| crystal | system | method | remark | segregation energy at the most stable site, relative to a substitutional site in bulk NiAl (negative = favorable segregation) [eV] |
|---|---|---|---|---|
| Ag-for-Al substitution at the Σ5 (310)[001] symmetric tilt grain boundary in NiAl of CsCl type | solute coverage of one atom per 0.78 nm² | RPBE | not checked against measurements | -0.61 |